DFT results

chalcopyrite CuBSe2 (space group I-42d), native copper interstitial (Cu_i), at the allowed chemical potentials that minimize its formation energy / r2SCAN with HSE06 band edges / formation energy with Fermi level in mid gap 2.75 eV